Calculated properties

When a C_{i}^{0} center in tetragonal Cr5B2Ge (space group I4/mcm) (pure-element reservoirs, 32-atom supercell) is calculated with SCAN (remark: doubtful: it includes the strain energy of another functional's geometry), the formation energy is 1.8 eV.
When a v_{Ga}^{0} center (next to 4 P) in monoclinic Ga3Al3P4As2 (space group Pm) (pure-element reservoirs, 24-atom supercell) is calculated with r²SCAN, the formation energy is 4.7 eV.